Computed values

Q: What does r2SCAN give for the (112̄0) facet of ScCdInO₄ in R3m (film thickness 3.4 Å)?
A: The specific surface energy is 1.0 J/m².

Task: estimate the PET-OMat-S+D3(BJ) (machine-learned potential) result for the (010) facet of AlB₂P₂As in Imm2 (film thickness 6.9 Å).
Answer: specific surface energy 1.3 J/m²

Q: What does LDA give for the (112̄0) facet of ZnSiN₂ (zinc silicon nitride) in R3m (film thickness 6.1 Å) (remark: doubtful: it includes the strain energy of another functional's geometry)?
A: The specific surface energy is 1.7 J/m².

Q: What does PBE+D3 give for the (100) facet of Na₂BiSbO₄ in C2 (film thickness 5.9 Å) (remark: doubtful: it includes the strain energy of another functional's geometry)?
A: The specific surface energy is 0.6 J/m².

Q: What does rigid-ion Morse (force field) give for the (001) surface of LiErO2 in I41/amd (5.2 Å film)?
A: The specific surface energy is 0.9 J/m².

Task: estimate the PBEsol result for the (110) surface of Al2MnCu in P4/mmm (5.9 Å film).
Answer: specific surface energy 1.7 J/m²

Task: estimate the WC result for the (001) facet of alpha-zirconium monosilicide in Pnma (film thickness 5.3 Å) (remark: doubtful: it includes the strain energy of another functional's geometry).
Answer: specific surface energy 2.5 J/m²

Q: What does r2SCAN give for the (112̄0) facet of 15R-zinc(II) sulfide in R3m (film thickness 3.8 Å) (remark: doubtful: it includes the strain energy of another functional's geometry)?
A: The specific surface energy is 0.4 J/m².

Task: estimate the MACE-MPA-0 (machine-learned potential) result for the (101̄0) facet of Sc₂InN₃ in P3̄m1 (film thickness 5.6 Å).
Answer: specific surface energy 2.2 J/m²

Task: estimate the r2SCAN result for the (0001) facet of ilmenite nickel titanium oxide in R3̄ (film thickness 4.5 Å) (remark: not the ground state; doubtful: it includes the strain energy of another functional's geometry).
Answer: specific surface energy 2.1 J/m²

Q: What does PBEsol give for the (110) facet of zinc-blende gallium bismide (film thickness 4.5 Å)?
A: The specific surface energy is 0.4 J/m².

Q: What does MEAM (force field) give for the (111) facet of Al (aluminium) (film thickness 7.0 Å)?
A: The specific surface energy is 0.6 J/m².
Measurements on Al (Fm-3m) find a mean surface energy of 0.98 J/m² (solid-vapor surface).